DFT results

At the optPBE-vdW level, a (100) film of CaCuAl (about 14 Å thick (on the ordered crystal's own axes)) shows a density of states within about 0.2 eV of the Fermi energy of 0.473 states/eV per atom.